1. NaCd7O8 [Fmmm, No. 69], short dopant–dopant distance: r2SCAN d_min(Na–Na) 3.284 angstrom
2. Mn2Te3 [P63/mcm]: PBEsol net spin moment 1.22 μ_B/atom
3. Hf6FeGe2 [P31m, No. 157], Fe_Ge^0 defect, relative to the pure elements, supercell of 27 atoms: TM (remark: doubtful: it includes the strain energy of another functional's geometry) E_f 2.54 eV
4. VSe2 [P-6m2, No. 187]: HISS largest single-site spin moment (m_max) 1.362 μB
5. NbMoS4 [Cm], sheet, 2 layers: r2SCAN+D3(BJ) mean nearest-neighbour distance 2.419 angstrom, thickness between the outermost atoms 9.154 angstrom, average layer spacing d_avg 6.036 angstrom
6. Mg4Au3Ga(110) [P4/mmm, No. 123], slab thickness = 11.6 Å: r2SCAN+SOC (remark: doubtful: it includes the strain energy of another functional's geometry) surface energy 0.85 J/m2
7. Mg3NiIn3Ge2 [P-62m], (10-10) surface, 18.8 Å film: r2SCAN computed E_gap 0.00 eV
8. Ca4PtAu [C2/c], (001) surface, 10.9 Å film: r2SCAN surface energy 0.73 J/m2
9. Cs2CdNiF6 [Fm-3m, No. 225]: AM05 (remark: not the ground state) net spin moment 0.20 μ_B/atom
10. Ta2WSe4Te2 [P3m1, No. 156], V_Se^0 defect (site 3 of 4), cell size N_atoms = 36: vdW-DF-cx (remark: doubtful: the cells may differ in a second way, such as a distortion that only some of them made, so their differences needn't come from the stated change) mean density of states in a window of roughly ±0.4 eV centred on E_F 0.458 states/eV per atom
11. TiCu6GeSe8 [I-4m2, No. 119], Te_Se defect (next to 3 Cu and 1 Ti), 1 out of 16: PET-OMAD-S (machine-learned potential) substitutional energy 0.49 eV
12. GaO [Immm, No. 71]: PBEsol lattice parameter a 3.284 angstrom, unit-cell edge length b 3.972 angstrom, unit-cell parameter c 8.245 angstrom, volumetric mass density 5.294 g/cm³, mean nearest-neighbour distance 1.952 angstrom, mean bond length at the Ga site for 4-fold coordination 2.021 angstrom
13. Sc5Co4Ga [P4/mmm, No. 123]: PBEsol stiffness matrix element C13 85.57 GPa, stiffness matrix element C33 172.2 GPa, stiffness matrix element C44 58.49 GPa, largest single-site spin moment (m_max) 0.404 μB, Poisson's ratio (Voigt–Reuss–Hill average) 0.294, isotropic aggregate V_P 5.705 km/s
14. YSc5P6 [C2/m]: vdW-DF (remark: doubtful: it includes the strain energy of another functional's geometry) formation energy -1.60 eV atom⁻¹
15. CoNiAuCuN [Pmmm]: AM05 computed E_gap 0.00 eV
16. Ti2GaN MAX phase(10-10), slab thickness = 10.3 Å: r2SCAN mean density of states in a window of roughly ±0.2 eV centred on E_F 0.703 states/eV per atom
17. CaCuZnAl [R3m], neutral Zn vacancy, 32-atom cell: rev-vdW-DF2 mean density of states in a window of roughly ±0.4 eV centred on E_F 0.439 states/eV per atom
18. ordered PbS0.4Se0.2Te0.4(010) [Imm2, No. 44], slab thickness = 6.2 Å: revTPSS VBM depth below vacuum 4.44 eV
19. MoCr [Pm-3m, No. 221]: vdW-DF-cx (remark: doubtful: it includes the strain energy of another functional's geometry) formation energy 0.06 eV atom⁻¹
20. Ag6Al, (101) film, about 9 Å thick ({771} on the underlying cubic axes): HISS E_vac − E_F 4.09 eV
21. ordered Cd0.5Zn0.5SiAs2 [I-4, No. 82], Tl_Cd defect, 1 out of 5: PBEsol substitutional energy 1.36 eV
22. TiPt, (110)-oriented film, ~8 Å thick, outermost Pt replaced by Pd: HSE06 mean density of states in a window of roughly ±0.2 eV centred on E_F 0.539 states/eV per atom
23. AuGaTe3(001) [P-1, No. 2], slab thickness = 12.5 Å: HSE06 (remark: doubtful: it includes the strain energy of another functional's geometry) surface energy 0.25 J/m2
24. Ag4Cu [I4/m]: HSE12 mean density of states in a window of roughly ±0.2 eV centred on E_F 0.218 states/eV per atom
25. V4Cr3(010) [Cm, No. 8], slab thickness = 5.8 Å: PBEsol surface energy 3.49 J/m2
26. NbRuCu [I4mm], (110) surface, 11.4 Å film: LDA mean density of states in a window of roughly ±0.2 eV centred on E_F 0.659 states/eV per atom
27. ZrCu2Sn(10-10) [P63/mmc, No. 194], slab thickness = 11.1 Å: HSE12s mean density of states in a window of roughly ±0.2 eV centred on E_F 0.305 states/eV per atom
28. ordered In0.5Al0.5Sb [R3m, No. 160], Ge_Al defect (site 2 of 2), 1 out of 8: AK13 (remark: doubtful: the moment doesn't fit the electron count, so bands are partly filled on this k-mesh) net spin magnetic moment per cell 0.555 μB, largest single-site spin moment (m_max) 0.074 μB
29. Ca2PtAu [P4/mmm], (110) surface, 9.9 Å film: PBEsol computed E_gap 0.00 eV
30. YHf3N4 [P63/mmc, No. 194]: PBEsol mean density of states in a window of roughly ±0.4 eV centred on E_F 0.276 states/eV per atom
31. Y6As2SbBi3 [P-1, No. 2], La_Y defect (next to 3 As and 3 Bi), 1 out of 18: optB88-vdW (remark: doubtful: it includes the strain energy of another functional's geometry) substitutional energy -0.04 eV
32. Ca2B2SiO7 [P-421m], (100) surface, 7.1 Å film: HSEsol computed E_gap 6.00 eV